C<sub>9</sub>H<sub>10</sub>AgNO<sub>2</sub> (P2<sub>1</sub>, no. 4), (011)-oriented surface, H termination above H, a half-occupied layer of H and C<sub>2</sub>H, from the bulk band edges by HSE06 -> ionization potential 6.14 eV